Calculated properties

formula, system, functional, remark, result
"titanium-doped ZrO2 in the polar Pca2_1 phase, Ti on 6.25% of cation sites", "(111) film at 0% biaxial strain, one quasi-random Zr30Ti2O64 cell, lowest unconstrained path found for polarization reversal in 32 formula units", PBEsol, not checked against measurements, switching barrier Eb 31.6 meV per formula unit
indium-doped wurtzite Al0.83Sc0.17N (8.33% of cation sites), "stress-free, one quasi-random Al36Sc8In4N48 cell, lowest unconstrained path found for polarization reversal in 48 formula units", r2SCAN+rVV10, not checked against measurements, switching barrier Eb 80.3 meV per formula unit
gallium-doped wurtzite AlN (33.3% of cation sites), "stress-free, one quasi-random Al32Ga16N48 cell, uniform polarization reversal through the layered hexagonal structure", PBEsol, not checked against measurements, switching barrier Eb 316.0 meV per formula unit; total energy change on polarization reversal with the dopant configuration frozen 0.0 meV per formula unit
"titanium-doped ZrO2 in the polar Pca2_1 phase, Ti on 6.25% of cation sites", "stress-free, one quasi-random Zr30Ti2O64 cell, uniform polarization reversal through the tetragonal structure", LDA, not checked against measurements, "switching barrier Eb 38.3 meV per formula unit; total energy change on polarization reversal with the dopant configuration frozen 2.4 meV per formula unit; ½ΔP on switching, c-axis component 56.8 μC cm⁻²"
scandium-doped wurtzite AlN (25% of cation sites), "(0001) film at 0% biaxial strain, one quasi-random Al36Sc12N48 cell, lowest unconstrained path found for polarization reversal in 48 formula units", r2SCAN, not checked against measurements, switching barrier Eb 74.4 meV per formula unit
wurtzite AlN co-doped with Mg (16.7% of cation sites) and Hf (16.7% of cation sites), "stress-free, one quasi-random Al32Mg8Hf8N48 cell, lowest unconstrained path found for polarization reversal in 48 formula units", r2SCAN, not checked against measurements, switching barrier Eb 60.8 meV per formula unit
polar Pca2₁ phase of ZrO2 with 3.12 cat.% Sr and compensating vacancies on 1.56% of O sites, "(111) film at +2% biaxial strain, one quasi-random Zr31SrO63 cell, lowest unconstrained path found for polarization reversal in 32 formula units", PBEsol, not checked against measurements, switching barrier Eb 24.3 meV per formula unit
"tin-doped HfO2 in the polar Pca2_1 phase, Sn on 3.12% of cation sites", "stress-free, one quasi-random Hf31SnO64 cell, uniform polarization reversal through the tetragonal structure", PBEsol, not checked against measurements, "switching barrier Eb 76.9 meV per formula unit; total energy change on polarization reversal with the dopant configuration frozen 0.0 meV per formula unit; ½ΔP on switching, c-axis component 53.7 μC cm⁻²"
polar orthorhombic (Pca21) Hf0.25Zr0.75O2, "stress-free, one quasi-random Zr24Hf8O64 cell, uniform polarization reversal with oxygen crossing the cation planes, through Pbcm", r2SCAN, not checked against measurements, "switching barrier Eb 152.0 meV per formula unit; ½ΔP on switching, c-axis component 68.2 μC cm⁻²"
wurtzite AlN with Gd on 33.3% of the cation sites, "(0001) film at -3% biaxial strain, one quasi-random Al32Gd16N48 cell, lowest unconstrained path found for polarization reversal in 48 formula units", r2SCAN+rVV10, not checked against measurements; the path passes a structure below both polar states, switching barrier Eb 17.6 meV per formula unit
polar Pca2₁ phase of ZrO2 with 18.8 cat.% Sc and compensating vacancies on 4.69% of O sites, "stress-free, one quasi-random Zr26Sc6O61 cell, uniform polarization reversal with oxygen crossing the cation planes, through Pbcm", r2SCAN+rVV10, not checked against measurements; a more distorted form of the stress-free polar phase is lower, "switching barrier Eb 136.8 meV per formula unit; total energy change on polarization reversal with the dopant configuration frozen 9.0 meV per formula unit; ½ΔP on switching, c-axis component 68.5 μC cm⁻²"
polar orthorhombic (Pca21) HfO2 with Si on 3.12% of the cation sites and uncompensated vacancies on 3.12% of the O sites, "stress-free, one quasi-random Hf31SiO62 cell, uniform polarization reversal with the polar and spacer layers swapping roles", r2SCAN+rVV10, not checked against measurements, "switching barrier Eb 71.6 meV per formula unit; total energy change on polarization reversal with the dopant configuration frozen 36.3 meV per formula unit; ½ΔP on switching, c-axis component 49.6 μC cm⁻²"
wurtzite Al0.83Sc0.17N with compensating vacancies on 4.17% of the cation sites and compensating vacancies on 4.17% of the N sites, "stress-free, one quasi-random Al38Sc8N46 cell, uniform polarization reversal through the layered hexagonal structure", r2SCAN, not checked against measurements, switching barrier Eb 90.6 meV per formula unit; total energy change on polarization reversal with the dopant configuration frozen 0.9 meV per formula unit
scandium-doped wurtzite GaN (8.33% of cation sites), "(0001) film at +2% biaxial strain, one quasi-random Ga44Sc4N48 cell, lowest unconstrained path found for polarization reversal in 48 formula units", r2SCAN+rVV10, not checked against measurements, switching barrier Eb 101.1 meV per formula unit
polar Pca2₁ phase of Hf0.5Zr0.5O2 with 6.25 cat.% Al and compensating vacancies on 1.56% of O sites, "(111) film at +1% biaxial strain, one quasi-random Hf15Zr15Al2O63 cell, uniform polarization reversal through the tetragonal structure", r2SCAN+rVV10, not checked against measurements; the tetragonal structure is distorted, "switching barrier Eb 47.6 meV per formula unit; total energy change on polarization reversal with the dopant configuration frozen 38.6 meV per formula unit; ½ΔP on switching, c-axis component 40.8 μC cm⁻²; spontaneous polarization in the film thickness direction 23.5 μC cm⁻²"
lutetium-doped wurtzite Al0.83Sc0.17N (4.17% of cation sites), "stress-free, one quasi-random Al38Sc8Lu2N48 cell, uniform polarization reversal through the layered hexagonal structure", r2SCAN, not checked against measurements, "switching barrier Eb 161.5 meV per formula unit; total energy change on polarization reversal with the dopant configuration frozen 1.0 meV per formula unit; ½ΔP on switching, c-axis component 121.0 μC cm⁻²"
boron-doped wurtzite Al0.75Sc0.25N (8.33% of cation sites), "(0001) film at +3% biaxial strain, one quasi-random Al32Sc12B4N48 cell, uniform polarization reversal through the layered hexagonal structure", PBEsol, not checked against measurements, switching barrier Eb 84.7 meV per formula unit; total energy change on polarization reversal with the dopant configuration frozen 11.2 meV per formula unit
polar Pca2₁ phase of Hf0.5Zr0.5O2 with 3.12 cat.% Ca and compensating vacancies on 1.56% of O sites, "(001) film at -3% biaxial strain, one quasi-random Zr16Hf15CaO63 cell, uniform polarization reversal through the tetragonal structure", HSE06 on r2SCAN+rVV10 geometries, not checked against measurements, switching barrier Eb 48.4 meV per formula unit
polar orthorhombic (Pca21) HfO2 with In on 12.5% of the cation sites and Nb on 12.5% of the cation sites, "stress-free, one quasi-random Hf24In4Nb4O64 cell, lowest unconstrained path found for polarization reversal in 32 formula units", r2SCAN+rVV10, not checked against measurements; the saddle is unconfirmed, switching barrier Eb 50.8 meV per formula unit
wurtzite AlN co-doped with Zn (25% of cation sites) and Si (25% of cation sites), "stress-free, one quasi-random Al24Zn12Si12N48 cell, lowest unconstrained path found for polarization reversal in 48 formula units", LDA, not checked against measurements, switching barrier Eb 102.4 meV per formula unit
"cerium-doped Hf0.5Zr0.5O2 in the polar Pca2_1 phase, Ce on 9.38% of cation sites", "stress-free, one quasi-random Zr15Hf14Ce3O64 cell, uniform polarization reversal through the tetragonal structure", LDA, not checked against measurements, "switching barrier Eb 36.6 meV per formula unit; total energy change on polarization reversal with the dopant configuration frozen 3.1 meV per formula unit; ½ΔP on switching, c-axis component 51.9 μC cm⁻²"
"HfO2 with tungsten on 12.5% of its cation sites and charge-compensating vacancies on 6.25% of its cation sites, in the polar orthorhombic Pca2_1 phase", "stress-free, one quasi-random Hf26W4O64 cell, uniform polarization reversal with the polar and spacer layers swapping roles", PBEsol, not checked against measurements, "switching barrier Eb 32.6 meV per formula unit; total energy change on polarization reversal with the dopant configuration frozen 2.8 meV per formula unit; ½ΔP on switching, c-axis component 43.5 μC cm⁻²"
wurtzite ZnO, "(0001) film at 0% biaxial strain, uniform polarization reversal through the layered hexagonal structure", PBEsol, not checked against measurements, switching barrier Eb 247.0 meV per formula unit
gadolinium-doped wurtzite Al0.67Sc0.33N (2.08% of cation sites), "stress-free, one quasi-random Al31Sc16GdN48 cell, uniform polarization reversal through the layered hexagonal structure", r2SCAN+rVV10, not checked against measurements, switching barrier Eb 89.8 meV per formula unit; total energy change on polarization reversal with the dopant configuration frozen 5.8 meV per formula unit
polar Pca2₁ phase of ZrO2 with 6.25 cat.% Y and compensating vacancies on 1.56% of O sites, "stress-free, one quasi-random Zr30Y2O63 cell, uniform polarization reversal with the polar and spacer layers swapping roles", LDA, not checked against measurements, "switching barrier Eb 29.3 meV per formula unit; total energy change on polarization reversal with the dopant configuration frozen 17.5 meV per formula unit; ½ΔP on switching, c-axis component 49.8 μC cm⁻²"
wurtzite AlN co-doped with Ca (8.33% of cation sites) and Si (8.33% of cation sites), "(0001) film at -1% biaxial strain, one quasi-random Al40Ca4Si4N48 cell, lowest unconstrained path found for polarization reversal in 48 formula units", PBEsol, not checked against measurements, switching barrier Eb 79.5 meV per formula unit
polar orthorhombic (Pca21) HfO2 with Gd on 3.12% of the cation sites and F on 1.56% of the anion sites, "stress-free, one quasi-random Hf31GdO63F cell, uniform polarization reversal with oxygen crossing the cation planes, through Pbcm", LDA, not checked against measurements, "switching barrier Eb 163.1 meV per formula unit; total energy change on polarization reversal with the dopant configuration frozen -0.1 meV per formula unit; ½ΔP on switching, c-axis component 66.5 μC cm⁻²"
polar Pca2₁ phase of Hf0.5Zr0.5O2 with 3.12 cat.% Mg and compensating vacancies on 1.56% of O sites, "(001) film at -1% biaxial strain, one quasi-random Zr16Hf15MgO63 cell, uniform polarization reversal with the polar and spacer layers swapping roles", r2SCAN, not checked against measurements, "switching barrier Eb 57.9 meV per formula unit; total energy change on polarization reversal with the dopant configuration frozen 20.7 meV per formula unit; ½ΔP on switching, c-axis component 51.7 μC cm⁻²"
"silicon-doped ZrO2 in the polar Pca2_1 phase, Si on 3.12% of cation sites", "stress-free, one quasi-random Zr31SiO64 cell, uniform polarization reversal with the polar and spacer layers swapping roles", LDA, not checked against measurements, "switching barrier Eb 22.9 meV per formula unit; total energy change on polarization reversal with the dopant configuration frozen 0.1 meV per formula unit; ½ΔP on switching, c-axis component 51.3 μC cm⁻²"
wurtzite Al0.75Sc0.25N with B on 4.17% of the cation sites, "stress-free, one quasi-random Al34Sc12B2N48 cell, uniform polarization reversal through the layered hexagonal structure", HSE06 on r2SCAN+rVV10 geometries, not checked against measurements, switching barrier Eb 126.6 meV per formula unit
yttrium-doped wurtzite AlN (16.7% of cation sites), "(0001) film at -3% biaxial strain, one quasi-random Al40Y8N48 cell, lowest unconstrained path found for polarization reversal in 48 formula units", r2SCAN+rVV10, not checked against measurements, switching barrier Eb 63.7 meV per formula unit
indium-doped wurtzite GaN (33.3% of cation sites), "(0001) film at -2% biaxial strain, one quasi-random Ga32In16N48 cell, uniform polarization reversal through the layered hexagonal structure", r2SCAN+rVV10, not checked against measurements, "switching barrier Eb 610.9 meV per formula unit; total energy change on polarization reversal with the dopant configuration frozen 0.2 meV per formula unit; ½ΔP on switching, c-axis component 132.6 μC cm⁻²"